Simulation summary

| formula | system | functional | remark | result |
|---|---|---|---|---|
| a-InZnO (In:Zn = 1:3) | O atom (bonded to 1 In and 2 Zn; 2.90 Å from the defect) at an O vacancy holding one H (charge +1; as H on metal; the missing O was bonded to 1 In and 3 Zn; nearest metals Zn at 2.0 Å, Zn at 2.0 Å, In at 2.4 Å, Zn at 2.4 Å and Zn at 3.2 Å) | r2SCAN | not checked against measurements; a learned potential made the glass; without the cell's charged background, about 0.2 eV higher per unit of positive charge; with the core hole its sign may differ | initial-state O 1s binding-energy shift (relative to its element's mean in the defect-free film) -0.52 eV; initial-state O 1s binding-energy shift (relative to the same atom without the defect) -0.02 eV |
| surface reaction SiHCl₃_ads → SiCl₃_ads + H_ads on single-crystal Mo(110) | - | r2SCAN+rVV10//rev-vdW-DF2 | not checked against measurements | reaction energy (each species adsorbed separately) -2.22 eV |